Calculated properties

According to ωB97M-V//ωB97X-D3(BJ), the ligand redistribution HfH₂Cl₂(g) + SiH₄(g) → HfH₃Cl(g) + SiH₃Cl(g) (remark: not checked against measurements) has a ΔrH(298 K) of 129.8 kJ/mol, a free enthalpy of reaction ΔrG at 100 °C and 1 bar of 126.1 kJ/mol, a free enthalpy of reaction ΔrG at 200 °C and 1 bar of 124.8 kJ/mol, a free enthalpy of reaction ΔrG at 300 °C and 1 bar of 123.5 kJ/mol and a free enthalpy of reaction ΔrG at 400 °C and 1 bar of 122.0 kJ/mol.

At the LAK ΔSCF on r2SCAN geometries level, an O atom (bonded to 2 Hf at 2.06 to 2.11 Å and 1 Zr at 2.07 Å; 2.4 Å from the defect's centre; 3.6 Å into the orthorhombic Hf0.5Zr0.5O2 from the electrode's outer plane that the polarization points away from) at F on O's site (1.4 Å outside the electrode's outer plane that the polarization points away from) in a stack of orthorhombic Hf0.5Zr0.5O2 between TiN(111) electrodes (remark: atoms' shifts narrowly missed their lab check; one small model of the interface; atoms move off their sites; the stack's own moments are left out; the shift's zero is unsure by a few tenths of an eV) shows an O 1s binding-energy shift relative to the defect-free orthorhombic Hf₀.₅Zr₀.₅O₂ mean line, 3–5.5 Å from the metal interface of -0.36 eV.

According to r2SCAN, an O atom (bonded to 1 In and 2 Ga; 3.83 Å from the defect) at an O vacancy (charge +2; the missing O was bonded to 3 In; nearest metals In at 1.8 Å, In at 2.1 Å, In at 2.5 Å, In at 3.3 Å and Ga at 3.3 Å) in amorphous In-Ga mixed oxide with a molar In-to-Ga ratio of 2:1 (remark: such values missed their lab check; a learned potential made the glass; includes a lasting rearrangement of the glass) has a ¹⁷O C_Q of 3.05 MHz and an asymmetry ηQ of the quadrupole coupling tensor of 0.86.

According to DLPNO-CCSD(T)/CBS//B3LYP-D4 plus ωB97M-V/SMD solvation, the solution-phase reaction S(O)₂(OH)(OOH) + GeH₂(OH)(GeH₃) → H₂SO₄ + GeH₂(OH)(OGeH₃) (solvent: water) (undissociated molecules at 1 mol/L in pure water, no explicit solvent) (remark: checked against only a few measurements) has a reaction Gibbs energy ΔrG at 25 °C of -397.9 kJ/mol.

According to binary-encounter-Bethe (BEB) theory on G0W0 levels//ωB97X-D3(BJ), gaseous W(C2Me2)(CO)5 (name: (2-butyne)pentacarbonyltungsten) (remark: not checked against measurements) has a rate coefficient for ionization by electron impact (Maxwell–Boltzmann distribution, k_BT_e = 2 eV) of 1.6e-15 m³/s, a rate coefficient for ionization by electron impact (Maxwell–Boltzmann distribution, k_BT_e = 3 eV) of 9.1e-15 m³/s, a rate coefficient for ionization by electron impact (Maxwell–Boltzmann distribution, k_BT_e = 5 eV) of 4.7e-14 m³/s and a rate coefficient for ionization by electron impact (Maxwell–Boltzmann distribution, k_BT_e = 10 eV) of 2.2e-13 m³/s.

According to HSE06-D3(BJ)//r2SCAN+rVV10, the reaction H2S → SH* + H* (dissociative adsorption) on clean rutile TiO₂(110) (1.15 nm² cell) (remark: r2SCAN+rVV10 missed its lab check on barriers; sensitive to the slab's thickness) has an energy barrier measured from the adsorbed state of 0.14 eV, an apparent barrier referenced to separated reactants of -0.75 eV and a reverse activation energy of 0.39 eV.

At the harmonic transition-state theory on optB88-vdW//rev-vdW-DF2 level, SiH₃Cl* → SiH₂Cl* + H* on NiSi(111) (Ni/Si-terminated) with 1.9 nm⁻² of preadsorbed acetylacetonate (1.54 nm² cell, acac: acetylacetonate) (remark: the same calculation in rev-vdW-DF2 missed its lab check on clean surfaces' barriers; getting through the layer probably has a higher barrier) shows a log10 of the forward rate constant in s⁻¹ at 200 °C of 10.1, a log10 of the forward rate constant in s⁻¹ at 300 °C of 10.5, a log10 of the forward rate constant in s⁻¹ at 400 °C of 10.7, a log10 of the reverse rate coefficient in s⁻¹ per surface site at 300 °C, for unit coverages of the reacting species of 4.3 and a log10 of the reactive sticking probability at 300 °C, assuming no blocking by the layer of -0.6.

According to r2SCAN+rVV10//rev-vdW-DF2, *CH₂NH → *CH₂ + *NH on the Al-terminated (101̄1) facet of Ni₂Al₃ (remark: the same calculation in rev-vdW-DF2 missed its lab check) has a forward activation barrier from the adsorbed reactant of 1.45 eV and a transition-state level on the energy profile, with the gas-phase reactant as zero of -1.35 eV.

According to r2SCAN on HSE06 geometries, a Ni substitutional on Hf (Ni_Hf) in hafnium silicate (space group I4₁/amd) (charge -1, spin 3/2, about Cs symmetry, nucleus: Hf with 8 O at 2.10 to 2.29 Å, 3.5 Å from the atom with the most spin, mean of 2 alike) has a spin density integrated over the atom's Voronoi cell of 0.002 electrons.

At the r2SCAN+rVV10//rev-vdW-DF2 level, gaseous Bi2Br6 in the saturated vapor over solid BiBr3 (layered structure, space group C2/m, 2 formula units per primitive cell) (remark: the same calculation in rev-vdW-DF2 missed its lab check on differences between like compounds; melting and decomposition are ignored) shows a vapor mole fraction yi at P_sat = 1 Torr of 2.4e-05.

At the r2SCAN on HSE06 geometries level, a vanadium substitutional on Ga in monoclinic gallium oxide (charge +1, spin 1/2, on the Ga site with 6 O at a mean 2.00 Å, about Cs symmetry, nucleus: O with 1 V at 1.87 Å and 2 Ga at 1.89 Å, 1.87 Å from the atom with the most spin) shows a ¹⁷O NQCC of 4.55 MHz and a spin density integrated over the atom's Voronoi cell of -0.027 electrons.

According to HSE06-D3(BJ)//r2SCAN+rVV10, the etch step *Al + *OH + HBr(g) → *Al-Br + H2O(g) (HBr turning OH into H2O) on hydroxylated α-Al2O3(0001), with 5.1 terminal OH and 5.1 bridging OH per nm² (1.37 nm² cell) (remark: not checked against measurements; a barrierless path may exist; a better way to the gas may need less; a higher saddle may lie on the way; other bonds change too; the saddle covers only a later part of the step) has an overall energy barrier (largest increase from any state to a subsequent one, including desorption) of 0.90 eV.

At the DD-PBE0 on HSE06 geometries level, Ta on Si's site in 4H-SiC (space group P63mc) (4H polytype, charge 0, spin 1/2, on the quasi-cubic site of Si, about C1 symmetry, nucleus: C with 3 Si at 1.85 to 1.86 Å and 1 Ta at 2.08 Å, 2.08 Å from the atom with the most spin) (remark: not fully relaxed) shows a carbon-13 contact hyperfine coupling of -8.02 MHz, a dipolar ¹³C hyperfine coupling constant T (A∥ = a_iso + 2T) of 2.31 MHz and a spin density integrated over the atom's Voronoi cell of 0.040 electrons.

According to RPBE on r2SCAN+rVV10 geometries, a capacitor stack at 0 V (film: wurtzite Al₀.₈₆B₀.₁₄N (0001), both electrodes: Ru (0001)) (8 cation planes thick, ordered alloy with zigzag chains of the rarer cation, hcp Ru strained to fit the film, single domain) (remark: the same calculation in HSE06 missed its lab check; an interface reacted) has a Schottky barrier for electrons ΦBn (P away from the contact) of 2.52 eV, an electron SBH at the interface on the head side of the polarization vector of 3.15 eV, a hole Schottky barrier height with polarization pointing away from the interface of 2.08 eV and a Φp (P pointing toward the interface) of 1.45 eV.

According to r2SCAN, a Zn atom (neighbours O at 1.90, 1.94 and 1.99 Å; H at 1.73 Å; nearest metal Ga at 2.63 Å; 1.73 Å from the defect) at an O vacancy with one H 2.8 Å away (charge -1; as H on metal; the missing O was bonded to 2 Ga and 1 Zn; the metals nearest to the vacant site are Ga at 1.5 Å, Ga at 1.5 Å, Zn at 2.6 Å, Ga at 3.5 Å and Zn at 3.5 Å) in amorphous Ga-Zn mixed oxide with a molar Ga-to-Zn ratio of 2:1 (remark: not checked against measurements; a learned potential made the glass; metals trap two of the electrons; without the cell's charged background, about 0.2 eV higher per unit of positive charge; with the core hole its sign may differ) has an initial-state chemical shift of the Zn 1s binding energy from its mean in the defect-free film of -0.25 eV and a ΔEB(Zn 1s, initial state) with respect to the same site in the defect-free cell of -0.30 eV.

At the HSE06 ΔSCF on r2SCAN+rVV10 geometries level, a Ta atom (in Cl4Ta; bonded to 4 Cl, and to 2 O of the surface) of the adsorbed product of the step O-H* + TaCl5 → O-TaCl4* + HCl on hydroxylated monoclinic ZrO₂(1̄11) surface (4.5 bridging OH/nm²) (coverage 0.75 per nm²) (remark: not checked against measurements; the product may have lower forms; less sure for a transition metal in a compound) shows a XPS chemical shift of Ta 4f7/2 vs. Ta bonded to 5 Cl in TaCl₅(g) of -2.81 eV.